First-principles data

formula	system	theory	remark	result
α-cristobalite SiO2 (101) with silanol number α_OH = 4.9 nm⁻² (single silanols)	C atom (in a molecule with no bond to the surface; bonded to H, N and C; one of 2 alike) of intact adsorbed pyrrole, θ = 0.61 nm⁻²	PBEsol ΔSCF on r2SCAN+rVV10 geometries	its lab check passed, but had no case like this	E_B(C 1s) (adsorbate-free surface E_vac = 0, calibrated to one experimental line) 290.68 eV
bare Ru(0001) slab	C atom (bonded to 3 H and C; C-C 1.51 Å) of intact adsorbed Si(OEt)4, θ = 0.99 nm⁻²	RPBE ΔSCF on r2SCAN+rVV10 geometries	its lab check passed, but had no case like this; a charge-transfer final state, so the main line may lie higher	Fermi-referenced C 1s XPS binding energy calibrated to a single measured peak 286.56 eV